Calculated properties

| compound | case | theory | remark | ¹⁷O quadrupolar coupling constant C_Q [MHz] |
|---|---|---|---|---|
| InGaZnO4 in the amorphous phase | O atom (bonded to 2 In, 1 Ga and 1 Zn; 3.93 Å from the defect) at interstitial H (charge -1; as a hydroxyl; nearest metals Ga at 2.4 Å, Ga at 2.4 Å, Zn at 2.6 Å, Zn at 3.1 Å and Zn at 3.1 Å) | LAK on r2SCAN geometries | such values missed their lab check; a learned potential made the glass; metals trap two of the electrons, and in HSE06 such forms are almost never as stable as charge +1; includes a lasting rearrangement of the glass | 2.83 |